First-principles data

formula & system & theory & remark & result \\
\hline
Si(001)-2×1, clean, simulated with four surface dimers per cell & reaction PH3(g) → PH2* + H* (dissociative adsorption) at the two atoms of one dimer (bare Si and bare Si), 1.18 nm² supercell & transition-state theory on RPBE//r2SCAN+rVV10 & r2SCAN+rVV10 missed its lab check on barriers & log10[k(1000 °C)/s⁻¹], starting from the adsorbed state 10.3 \\
α-cristobalite SiO2(101) with 4.9 single silanols per nm² & reaction O-HfCl3* + H2O → O-HfCl2(OH)* + HCl (co-reactant's ligand exchange; following O-H* + HfCl4 → O-HfCl3* + HCl; the grafted Hf is bonded to one O and one OH of the surface), 1.63 nm² cell & transition-state theory on rev-vdW-DF2//r2SCAN+rVV10 & r2SCAN+rVV10 missed its lab check on barriers; the products lie above the transition state & log10[k(400 °C)/s⁻¹], starting from the adsorbed state 7.5 \\
otherwise H-terminated Si(001)-(2×1) with rebonded SB steps & reaction Si2H6(g) → SiH3* + SiH3* (dissociative adsorption) at two neighbouring rebonded atoms at a step's foot (bare Ge and bare Ge), 4.73 nm² supercell & transition-state theory on r2SCAN+rVV10 & this method missed its lab check on barriers & log10[k(800 °C)/s⁻¹], starting from the adsorbed state 10.5; log10[k(1000 °C)/s⁻¹], starting from the adsorbed state 10.7 \\